compound; symmetry; case; functional; remark; result
TaNbCN; Pmm2; -; LDA; -; cell volume per atom 11 Å³ per atom
ordered In0.75Ga0.25As; P-4m2, no. 115; -; PET-OMat-S (machine-learned potential); -; cell volume per atom 28 Å³ per atom
Ga3In2Bi5; I-4m2; -; PBEsol; -; cell volume per atom 34 Å³ per atom
AgCo2Al3; P4/mmm; -; r2SCAN; -; cell volume per atom 13 Å³ per atom
CeSnO4; P4/mmm, no. 123; 1 + 1 superlattice; SevenNet-0 (machine-learned potential); -; cell volume per atom 13 Å³ per atom
Li2PdH6; Fm-3m, no. 225; -; r2SCAN; -; conduction-band effective mass 0.38 m₀
Mo2Si3C5; R3m, no. 160; -; PBEsol; -; ΔEf 0.2 eV/atom
NaRa2O6Br; Fm-3m; -; r²SCAN+D3(BJ); doubtful; direction-averaged hole mass mh (harmonic mean) 2.771 m₀